First-principles data

* O vacancy near the interfaces of HfO₂ over SiO₂ on Si(110), 0.4 Å into the amorphous SiO2 from interface 3, the second interface of SiO2 with HfO2, total charge 0, reaction: Si-Si + H2 → Si-H + H-Si: HISS (remark: one path at one site in one model; not checked against measurements) apparent activation energy relative to the separated neutral site and gas-phase H₂ 2.82 eV, formation energy of the final state from the neutral site and gas-phase H₂ 0.02 eV
* intact Si-N bond near the Si₃N₄/Si interface on the (001) face, 1.7 Å into the amorphous Si3N4 from interface 2, total charge 0, reaction: among the atoms of Si-N + H2, a step that breaks H-H and forms Si-H and N-H: HISS (remark: one path at one site in one model; a more direct path may be much lower; not checked against measurements) apparent activation energy relative to the separated neutral site and gas-phase H₂ 3.39 eV